DFT results

Cu$_2$Ba$_4$O$_7$ (P2$_1$/c, monoclinic), (100) surface, outermost layer Ba$_2$O$_2$, subsurface Cu$_2$O$_3$, from the bulk band edges / HSE06 hybrid DFT / electron affinity 1.6 eV
ZrS$_2$ (zirconium(IV) sulfide) (P6$_3$mc, hexagonal), (0001) surface, outermost layer S, subsurface Zr, from the bulk band edges / HSE06 hybrid DFT / electron affinity 5.1 eV
Ca3Ti2O7 (I4/mmm), (100) surface, ending in Ca3Ti2O7 over Ca3Ti2O7, from the bulk band edges / r2SCAN meta-GGA / electron affinity 2.8 eV
Sn$_2$TlBr$_5$ (I4/mcm, tetragonal), (001) surface, outermost layer half a plane of Sn$_2$Br, subsurface 2 Br, from the bulk band edges / HSE06 hybrid DFT / electron affinity 3.1 eV
sarcopside-type nickel orthophosphate, (101) surface, outermost layer 2 O, subsurface P, from the bulk band edges / HSE06 hybrid DFT / electron affinity 4.0 eV
BeSiP2 (I-42d), (001) surface, ending in half a plane of P over BeSi, from the bulk band edges / HSE06 hybrid DFT / electron affinity 4.5 eV
Au$_2$PdF$_8$ (P2$_1$/c, monoclinic), (10$\bar{1}$) surface, outermost layer F, subsurface AuF$_2$ (out of AuF$_3$), F (out of AuF$_3$) and Pd, from the bulk band edges / r2SCAN meta-GGA / electron affinity 6.5 eV
Fe$_3$CaO$_5$ (Cmcm, orthorhombic), (001) surface, outermost layer O, subsurface Fe, from the bulk band edges / HSE06 hybrid DFT / electron affinity 3.7 eV